Simulation summary

formula, space group, system, theory, result, observed
Li2SrPbBi2, P-3m1, -, B1WC, calculated smallest direct gap 0.788 eV; median energy of the optical transitions 2.099 eV, -
Zn3SSeTe, "Imm2, orthorhombic", -, HSE06, calculated smallest direct gap 2.141 eV, -
AlCuTe2, "Pm, monoclinic", P = 0.5 GPa, DD-PBE0, calculated smallest direct gap 1.457 eV, AlCuTe2 (I-42d) at ambient pressure: band gap 2.06 eV (approximate)
AlBN2, R3m, "+3% biaxial strain in the (0001) plane, other dimensions held", DD-PBE0, calculated smallest direct gap 5.642 eV, -
AlGa2P2Sb, "Cm, monoclinic", cell parameters taken from Ga2AlP2As, GW (G0W0@HSE06), calculated smallest direct gap 1.522 eV, -
ZnS, "I4/m, tetragonal", -, HSE06, calculated smallest direct gap 3.356 eV, "ZnS (β, F-43m): band gap 3.6 eV (0 K)"
CsKLi2ZrSe4, P2, "-3% uniaxial strain along [100], other dimensions held", HSE06, calculated smallest direct gap 3.428 eV, -
Ge2N2O, "Cmc21, orthorhombic", +3% uniaxial strain parallel to [010], revPBE0, calculated smallest direct gap 5.242 eV, -